DFT results

Calculations on MnGe4Se2Te3 (space group I4mm) (uniaxial strain ε = -1% along [001]) with PBE (remark: doubtful) yield a magnetization M of 0.5 μ_B/atom.

Calculations on Mg4MnPt (space group C222) with PBE yield a magnetization M of 0.2 μ_B/atom.

Calculations on RuRhCo6 (space group Pmm2) with PBEsol yield a magnetization M of 1.1 μ_B/atom.

Calculations on a nanosheet of MnPS3 (manganese thiophosphate) (cell parameters taken from MnPSe3) with PBEsol yield a magnetization M of 1.0 μ_B/atom.

Calculations on CrF3 (chromic fluoride) (space group R-3c) (cell parameters taken from MoF3) with PBEsol yield a magnetization M of 0.0 μ_B/atom.

Calculations on CdNiGe2O4 (space group Cm) (cell parameters taken from CdSnGe2O4) with rev-vdW-DF2 yield a magnetization M of 0.2 μ_B/atom.

Calculations on Nb2Re2S5Se3 (space group P3m1) with LDA yield a magnetization M of 0.0 μ_B/atom.

Calculations on Ta2Co21B6 (space group Fm-3m) with rVV10 yield a magnetization M of 0.6 μ_B/atom.

With HSE06, we obtain for TaVO4 (space group P2/m) (remark: not the ground state) a magnetization M of 0.0 μ_B/atom.

Calculations on CuZnPb2O6 (space group R3) with PBE+U (remark: doubtful) yield a magnetization M of 0.1 μ_B/atom.

Calculations on NiCoIn (space group P63/mmc) (at a pressure of 12 GPa) with PBE (remark: doubtful) yield a magnetization M of 0.2 μ_B/atom.

Calculations on Mn3Pt (space group P-4m2) (-2.25% biaxial strain in the (001) plane, other dimensions held) with PBEsol yield a magnetization M of 0.0 μ_B/atom.